Simulation summary

compound & case & theory & remark & total electron-impact ionization cross section at 12 eV [Å²] & total electron-impact ionization cross section at 15 eV [Å²] & total electron-impact ionization cross section at 20 eV [Å²] & total electron-impact ionization cross section at 30 eV [Å²] & total electron-impact ionization cross section at 50 eV [Å²] & total electron-impact ionization cross section at 70 eV [Å²] \\
\hline
gaseous InCl3(py) & name: trichloro(pyridine)indium & binary-encounter-Bethe (BEB) theory on Hartree-Fock orbitals with an ωB97M-V threshold & not checked against measurements & 0.229 & 2.99 & 8.04 & 15.3 & 21.8 & 23.4 \\
gaseous NbH5 & name: niobium pentahydride & binary-encounter-Bethe (BEB) theory on Hartree-Fock orbitals with an ωB97M-V threshold & not checked against measurements; Hartree-Fock's electronic state may differ from DFT's & 0.196 & 1.48 & 3.60 & 5.96 & 7.32 & 7.43 \\
gaseous NbCl5(PH3) & name: pentachloro(phosphine)niobium & binary-encounter-Bethe (BEB) theory on Hartree-Fock orbitals with an ωB97M-V threshold & not checked against measurements; Hartree-Fock's electronic state may differ from DFT's & 0.256 & 2.37 & 8.13 & 15.8 & 21.9 & 23.0 \\
gaseous PbOF2 & name: difluorooxolead & binary-encounter-Bethe (BEB) theory on Hartree-Fock orbitals with an ωB97M-V threshold & not checked against measurements; too low, as an outer core shell is left out & 0.0605 & 0.345 & 1.35 & 3.39 & 5.42 & 6.19 \\
gaseous SnCl2Br2 & name: dibromodichlorotin & binary-encounter-Bethe (BEB) theory on Hartree-Fock orbitals with an ωB97M-V threshold & not checked against measurements & 0.108 & 2.02 & 6.39 & 11.8 & 15.8 & 16.3 \\
gaseous Mg(CF3)Cl & name: chloro(trifluoromethyl)magnesium & binary-encounter-Bethe (BEB) theory on Hartree-Fock orbitals with an ωB97M-V threshold & not checked against measurements & 0.0672 & 0.866 & 2.55 & 5.51 & 8.37 & 9.30 \\
gaseous IrO2 & name: iridium dioxide & binary-encounter-Bethe (BEB) theory on Hartree-Fock orbitals with an ωB97M-V threshold & not checked against measurements; its ionization threshold is unsure; Hartree-Fock's electronic state may differ from DFT's & 0.0466 & 0.428 & 1.77 & 4.03 & 6.11 & 6.81 \\
gaseous MePO3H2 & name: methylphosphonic acid & binary-encounter-Bethe (BEB) theory on Hartree-Fock orbitals with an ωB97M-V threshold & not checked against measurements & 0.0751 & 0.470 & 2.11 & 5.30 & 8.47 & 9.54 \\
gaseous RuFCl2 & name: dichlorofluororuthenium & binary-encounter-Bethe (BEB) theory on Hartree-Fock orbitals with an ωB97M-V threshold & not checked against measurements; Hartree-Fock's electronic state may differ from DFT's & 0.0981 & 0.909 & 3.18 & 6.66 & 9.77 & 10.6 \\
gaseous PtCl2 & name: platinum dichloride & binary-encounter-Bethe (BEB) theory on Hartree-Fock orbitals with an ωB97M-V threshold & not checked against measurements; Hartree-Fock's electronic state may differ from DFT's & 0.0726 & 1.05 & 3.59 & 7.10 & 10.0 & 10.6 \\
gaseous B(GeH3)Cl2 & name: dichloro(germyl)borane & binary-encounter-Bethe (BEB) theory on Hartree-Fock orbitals with an ωB97M-V threshold & not checked against measurements & 0.230 & 1.49 & 4.54 & 8.67 & 11.7 & 12.1 \\
gaseous SiH2FI & name: fluoroiodosilane & binary-encounter-Bethe (BEB) theory on Hartree-Fock orbitals with an ωB97M-V threshold & not checked against measurements & 0.632 & 1.99 & 4.10 & 6.97 & 8.95 & 9.18 \\
gaseous Nb(NtBu)F3 & name: (tert-butylimido)trifluoroniobium & binary-encounter-Bethe (BEB) theory on Hartree-Fock orbitals with an ωB97M-V threshold & not checked against measurements; Hartree-Fock's electronic state may differ from DFT's & 0.426 & 1.29 & 4.37 & 10.2 & 15.8 & 17.6 \\
gaseous Ge(iPr)Cl3 & name: trichloro(isopropyl)germane & binary-encounter-Bethe (BEB) theory on Hartree-Fock orbitals with an ωB97M-V threshold & not checked against measurements & 0.166 & 1.69 & 6.25 & 12.8 & 18.2 & 19.3 \\
gaseous IrCl4 & name: iridium tetrachloride & binary-encounter-Bethe (BEB) theory on Hartree-Fock orbitals with an ωB97M-V threshold & not checked against measurements; Hartree-Fock's electronic state may differ from DFT's & 0.0550 & 1.28 & 4.97 & 10.2 & 14.7 & 15.7 \\
gaseous ZrClBr3 & name: tribromochlorozirconium & binary-encounter-Bethe (BEB) theory on Hartree-Fock orbitals with an ωB97M-V threshold & not checked against measurements; Hartree-Fock's electronic state may differ from DFT's & 0.176 & 2.52 & 7.35 & 13.0 & 17.0 & 17.5 \\